## O(2×2)/Ru(0001) surface with hcp-site O at 1/4 ML coverage, surface Ru atom (bonded to 9 Ru, and to C of the adsorbate; 1.1 Å below the adsorbate-free surface's top heavy atom) beside reacted GaEt3 (split into C4H10Ga (on Ru) and C2H5 (on Ru)), coverage 0.99 per nm²
PBEsol ΔSCF on r2SCAN+rVV10 geometries results
remark: its lab check passed, but had no case like this; other products may be lower
core-level Ru 3d5/2 binding energy (from the Fermi level, calibrated to one measured line): 279.61 eV
core-level Ru 3d5/2 binding-energy shift (relative to the substrate's own line): -0.39 eV

## bare RuAl(110), surface Ru atom (bonded to H, 6 Al and 4 Ru, and to Si of the adsorbate; 0.1 Å above the adsorbate-free surface's top heavy atom; one of 2 alike) beside reacted SiH2(NMe2)2 (split into C4H12N2Si (on Al and Ru) and 2 × H (on Ru)), coverage 1.00 per nm²
RPBE ΔSCF on r2SCAN+rVV10 geometries results
remark: its lab check passed, but had no case like this; its calibration, in a metal, may not carry over; other products may be lower
core-level Ru 3d5/2 binding energy (from the Fermi level, calibrated to one measured line): 278.93 eV